Calculated properties

formula & space group & method & Debye temperature derived from elastic moduli [K] \\
\hline
tetragonal Ni$_2$TiZrGe$_2$ & P$\bar{4}$m2 & r2SCAN meta-GGA & 471.4 \\
YAuSi & Cmc21 & r2SCAN meta-GGA & 293.5 \\
orthorhombic ZnIrLa & Pnma & DFT (PBEsol) & 213.6 \\
Ag2MnCr2S6 & C2/m & DFT (PBEsol) & 231.4 \\
monoclinic NiPS & P2$_1$/c & DFT (PBEsol) & 485.5 \\
orthorhombic Mo$_2$Nb$_2$Zr & Cmcm & DFT (PBEsol) & 291.2 \\
monoclinic GaGe$_3$C$_3$N & Pm & r2SCAN meta-GGA & 723.8 \\
tetragonal CuHf$_3$ & P4/mmm & DFT (PBEsol) & 252.9 \\
rhombohedral AgCu$_2$Ti$_3$S$_8$ & R$\bar{3}$m & PET-MAD-S 1.6 (machine-learned potential) & 342.1 \\
SnGe8C & R3m & DFT (PBEsol) & 319.3 \\
tetragonal Al$_2$ScSi & I$\bar{4}$m2 & DFT (PBEsol) & 635.9 \\
monoclinic Co$_5$V & C2/m & SevenNet-0 (machine-learned potential) & 404.9 \\
orthorhombic NbW$_2$TiO$_8$ & Cmmm & DFT (PBEsol) & 567.0 \\
orthorhombic Zn$_2$AgPd$_8$ & Immm & DFT (PBEsol) & 273.7 \\
orthorhombic Al$_3$Au$_2$RhZrHf$_2$ & Amm2 & DFT (PBEsol) & 329.0 \\
orthorhombic PdRu$_6$Nb$_5$ & Immm & DFT (PBEsol) & 367.2 \\
orthorhombic Cu$_5$Pt$_2$Ge & Pbam & DFT (PBEsol) & 291.9 \\
monoclinic Pt$_5$Rh$_2$Mo$_2$ & C2/m & DFT (PBEsol) & 385.0 \\
tetragonal Fe$_4$MnHf$_5$ & P4/mmm & DFT (PBEsol) & 345.6 \\
monoclinic Ga$_2$ZnSr$_2$ & C2/m & DFT (PBEsol) & 236.8 \\
tetragonal AgLiK$_2$Se$_2$ & P$\bar{4}$m2 & DFT (PBEsol) & 226.8 \\
Zr2NbAu & P4/mmm & DFT (PBEsol) & 254.6 \\
tetragonal Sn$_2$CdZnPb$_4$Te$_8$ & I4/mmm & PET-OMat-S (machine-learned potential) & 160.7 \\
Na5Cl4Br & C2/m & DFT (PBEsol) & 283.5 \\